Computed values

Within HSE06-D3(BJ)//r²SCAN+rVV10, the reaction O-H* + CoCp2 → O-Co(C5H5)* + CpH (CoCp2 = bis(cyclopentadienyl)cobalt) on methylated a-SiO2 (SiOCH model) with 2.8 Si-CH3 and 1.4 OH per nm² (in-plane cell area 1.45 nm²) (remark: r2SCAN+rVV10 missed its lab check on barriers; a spin crossing wasn't calculated; its electronic state is in doubt; one patch of a glass that a learned potential made; the slab may have a lower form) is found to have an activation energy Ea referenced to the adsorbed state of 1.10 eV and an ETS relative to the separated reactants of 0.36 eV.
Within r²SCAN+rVV10, a short-circuited W(110)/Hf0.5Zr0.5O2(001)/W(110) capacitor with a polar Pca2_1 film (8 cation planes thick, ordered alloy, bcc W strained to fit the film, abrupt single-domain model, polarization counted from cubic fluorite, with 1/2 H added for each outermost cation at its top interface, polarized toward the top interface, at the interface that the polarization points away from) (remark: not checked against measurements) is found to have a distance between the film's outermost cation plane and the first electrode plane of 2.80 Å, a buckling of the interfacial electrode plane of 0.23 Å, a Bader charge summed over the near half of the electrode, per interface area of 3.21 e/nm², an avg. Bader charge, outermost film O of -1.25 e and a signed distance from the film's outermost cation plane to its outermost oxygen atom (outward positive) of 1.49 Å.